Computed values

An O atom (bonded to 2 Ga and 1 Zn; to 2 Ga and 2 Zn without the defect; 3.36 Å from the defect) at interstitial H (charge +1; as a hydroxyl; nearest metals Ga at 2.4 Å, Ga at 2.7 Å, Zn at 2.7 Å, Ga at 2.8 Å and Ga at 3.2 Å) in am-InGaZnO₄ was studied in DFT-r2SCAN (remark: not checked against measurements; a learned potential made the glass; includes a lasting rearrangement of the glass; without the cell's charged background, about 0.2 eV higher per unit of positive charge; with the core hole its sign may differ), where its O 1s binding energy shift in the initial-state approximation, relative to the O mean in the pristine film equals -0.20 eV and its initial-state chemical shift of the O 1s XPS binding energy from the same atom's defect-free value equals -0.10 eV.